## TiPd7 in I4/mmm
DFT-PBEsol results
heat of formation: -0.39 eV atom⁻¹

## NiAu4Cu2 in I4/mmm, Cd_Au center, 25% Cd
WC results
average DOS within approximately ±0.4 eV of the Fermi level: 0.436 states/eV per atom

## beta-TiCu4, (001) surface, 6.4 Å film
BEEF-vdW results
electron work function: 4.92 eV

## YIr2O6, (11-20) film, about 10 Å thick (on the ordered crystal's own axes)
DFT-PBEsol results
remark: not the ground state
electron work function: 5.49 eV

## Ag6TeO8 in R-3, H_i^0 center, 30-atom cell
SOGGA results
average DOS within approximately ±0.4 eV of the Fermi level: 0.348 states/eV per atom

## V7Ru in Im-3m
DFT-PBEsol results
average DOS within approximately ±0.4 eV of the Fermi level: 1.297 states/eV per atom

## CuAlGe in F-43m, (110) surface, 6.1 Å film
DFT (r2SCAN) results
average DOS within approximately ±0.2 eV of the Fermi level: 0.441 states/eV per atom

## HfCu2Al in P63/mmc
hybrid DFT (HSE06) results
average DOS within approximately ±0.4 eV of the Fermi level: 0.270 states/eV per atom